DFT results

hcp Li (0001), thickness t = 10.0 Å by revPBE => density of states within about 0.2 eV of the Fermi level 0.484 states/eV per atom
PdF4 (space group I41md), (110) surface, 9.3 Å film by r²SCAN => electron affinity 8.88 eV